First-principles data

formula & system & method & remark & piezoelectric coefficient d$_{33}$ [pm/V] & piezoelectric coefficient d$_{31}$ [pm/V] & piezoelectric coefficient d$_{15}$ [pm/V] & d$_{33}$,f of a substrate-clamped film along the c axis [pm/V] \\
\hline
beryllium- and silicon-codoped wurtzite AlN, with 8.33% and 8.33% of cation sites occupied, respectively & stress-free, one quasi-random Al40Be4Si4N48 cell, single domain & r²SCAN+rVV10 & this method missed its lab check & 4.8 & -1.9 & -2.1 & 3.75 \\
strontium- and hafnium-codoped wurtzite GaN, with 12.5% and 12.5% of cation sites occupied, respectively & stress-free, one quasi-random Ga36Sr6Hf6N48 cell, single domain & DFT-PBEsol & the same calculation in r2SCAN+rVV10 missed its lab check & 6.3 & -3.0 & -4.6 & 3.87 \\